Simulation summary

Calculations on C(N)-Mg(B) in h-BN (at the measured lattice, charge +1, spin 1/2, about Cs symmetry, nucleus: B with 3 N at 1.44 to 1.45 Å, 1.44 Å from the atom with the most spin, mean of 2 alike) with HSE06 yield a boron-11 quadrupole coupling constant (QCC) of 3.68 MHz, an EFG asymmetry (Vxx − Vyy)/Vzz of 0.10, a spin density integrated over the atom's Voronoi cell of 0.005 electrons and an atomic s spin population ρs (PAW sphere) of -0.002 electrons.